| formula | case | functional | remark | result |
|---|---|---|---|---|
| substitutional F on the O site in amorphous In-Zn-O (In:Zn = 1:5) | at the oxygen site with four zinc nearest neighbours at 1.93, 1.99, 2.04 and 2.07 Å prior to defect formation | HISS | a learned potential made the glass; not checked against measurements; one site in one model | energy change on filling the oxygen vacancy from ½F2 (charge 0 before and +1 after, Fermi level at the conduction band edge, negative if favourable) -5.85 eV; energy change on filling the oxygen vacancy from ½F2 (charge +2 before and +1 after, Fermi level at the conduction band edge, negative if favourable) -5.45 eV |
| substitutional Cl on the O site in amorphous Ga-Zn-O (Ga:Zn = 5:1) | O site originally coordinated by two Ga at 1.81 and 1.92 Å and one Zn at 2.02 Å | DFT-HSE06 | a learned potential made the glass; not checked against measurements; one site in one model | energy change on filling the oxygen vacancy from ½Cl2 (charge 0 before and +1 after, Fermi level at the conduction band edge, negative if favourable) -0.63 eV; energy change on filling the oxygen vacancy from ½Cl2 (charge +2 before and +1 after, Fermi level at the conduction band edge, negative if favourable) -2.00 eV |